DFT results

r²SCAN run on (111) gamma′-Ni3Al surface finished: work function Φ = 4.84 eV